Calculated properties

monoclinic P21/c Hf0.5Zr0.5O2 with 12.5% cation-site Gd doping and 3.12% of O sites vacant for charge compensation, on a (001) polar-phase template at +2% epitaxial strain, in its own energetically favored orientation, one Hf14Zr14Gd4O62 quasirandom configuration by r2SCAN+rVV10 -> cell volume normalized per cation site 35.61 Å3, mean in-plane stress (tensile positive) 0.2 GPa
the gas-phase dissociation InMe(PH3) → In(PH3) + CH3 by PBE0-D3(BJ)//ωB97X-D3(BJ) (remark: not checked against measurements) -> bond dissociation energy at 0 K 2.15 eV
elementary step SiClN(CH3)2* → SiN(CH3)2* + Cl* at the Si/Ti-terminated (0001) surface of Ti5Si3 by RPBE//rev-vdW-DF2 (remark: not checked against measurements; the program warned about an electronic state; its magnetic state may differ from rev-vdW-DF2's) -> reaction energy with each species adsorbed separately -0.78 eV
amorphous gallium-zinc oxide (1:2 Ga:Zn), Zn atom (bonded to 4 O; 3.66 Å from the defect) at an O vacancy (charge +2; the missing O was bonded to 1 Ga and 3 Zn; nearest metals Ga at 2.1 Å, Zn at 2.2 Å, Zn at 2.4 Å, Zn at 3.1 Å and Zn at 3.1 Å) by r2SCAN (remark: not checked against measurements; a learned potential made the glass; without the cell's charged background, about 0.2 eV higher per unit of positive charge; with the core hole its sign may differ) -> initial-state Zn 1s binding energy relative to the average for zinc in the defect-free film 0.15 eV, Zn 1s binding energy shift in the initial-state approximation, relative to the same atom without the defect 0.29 eV